DFT results

Compound; Symmetry; System; Functional; Remark; Result
In2Ti6N; P-3m1; -; PBEsol; -; electronic density of states near the Fermi level (within about 0.2 eV) 1.213 states/eV per atom
Co5Ta4; I4/mmm; -; SCAN; -; electronic density of states near the Fermi level (within about 0.2 eV) 1.045 states/eV per atom
Rb2UBr6; Fm-3m; +1.5% biaxial strain in the (001) plane; PBEsol; doubtful; "electronic density of states near the Fermi level (within about 0.2 eV) 1.111 states/eV per atom; electron spin polarization in an energy window around EF 100 %"
ScGe2; Cmcm; +1.12% shear strain between [100] and [001]; HISS; -; "electronic density of states near the Fermi level (within about 0.2 eV) 0.303 states/eV per atom; E_strain 0.614 meV/atom; τ_shear 0.979 GPa"
TiFeN; P4/nmm; -; SCAN; -; "electronic density of states near the Fermi level (within about 0.2 eV) 0.448 states/eV per atom; electron spin polarization in an energy window around EF -24.26 %; largest on-site spin moment 2.750 μ_B"
PtNiRuV; Pmmm; -; AM05; -; "electronic density of states near the Fermi level (within about 0.2 eV) 0.951 states/eV per atom; average Fermi velocity 2.709 10⁵ m/s"
MoSi2-type PdTi2; -; +1% uniaxial strain along [001]; r2SCAN; -; "electronic density of states near the Fermi level (within about 0.2 eV) 0.606 states/eV per atom; average Fermi velocity 4.418 10⁵ m/s; E_strain 0.376 meV/atom; uniaxial stress (+ tensile, − compressive) 0.768 GPa"
CrIr2; C2/m; -; PBEsol; -; "electronic density of states near the Fermi level (within about 0.2 eV) 0.914 states/eV per atom; arithmetic mean of the Voigt and Reuss shear moduli 201.1 GPa; Young's modulus (Voigt–Reuss–Hill average) 507.7 GPa; ν_VRH 0.262; aggregate compressional wave velocity VP 5.823 km s⁻¹; polycrystalline transverse sound velocity 3.306 km s⁻¹"
ScPd3B; Pm-3m; on the lattice of LaPd3B; r2SCAN; -; "electronic density of states near the Fermi level (within about 0.2 eV) 0.719 states/eV per atom; arithmetic mean of the Voigt and Reuss shear moduli 10.06 GPa; Young's modulus (Voigt–Reuss–Hill average) 29.02 GPa; second-order elastic constant C11 142.1 GPa; second-order elastic constant C12 54.22 GPa; second-order elastic constant C44 1.14 GPa"
NiNbSi3; Cmmm; -; LDA; -; electronic density of states near the Fermi level (within about 0.2 eV) 0.507 states/eV per atom
In3Ag2Co2Sb3; P3m1; -; MS-PBEl; -; electronic density of states near the Fermi level (within about 0.2 eV) 0.506 states/eV per atom
Ti2SrEuO6; I-42m; -; PBEsol+SOC; -; "electronic density of states near the Fermi level (within about 0.2 eV) 0.841 states/eV per atom; largest on-site spin moment 6.384 μ_B; maximum absolute m_orb over all atomic sites 0.559 μ_B"